Calculated properties

[PET-OMAD-S (machine-learned potential)] Ni2Ir (space group I4/mmm), (001) face, 5.1-Å-thick slab: surface formation energy = 2.3 J m⁻²
[SOGGA] YbPt3 (space group Pm-3m), (111) surface, 7.0 Å film (remark: doubtful: it includes the strain energy of another functional's geometry): surface formation energy = 1.8 J m⁻²